Calculated properties

With LDA, we obtain for a nanosheet of rhombohedral Bi2Te3 in R3m, #160 (2L) (remark: doubtful) a CBM depth below vacuum of 4.74 eV. Measurements on Bi2Te3 (R-3m) find an electron affinity of 5.2 eV.

Calculations on orthorhombic Ag2GeSbS4(1 1 0) surface in Pmn2_1, #31 (10.3 Å slab) with optPBE-vdW yield a CBM depth below vacuum of 3.69 eV.

Calculations on tetragonal Ba2Se3(1 1 0) surface in I4_1md, #109 (8.6 Å slab) with r²SCAN yield a CBM depth below vacuum of 2.89 eV.

With r²SCAN, we obtain for the (110) surface of YScIn2N4 in P4mm (9.4 Å film) a CBM depth below vacuum of 2.91 eV.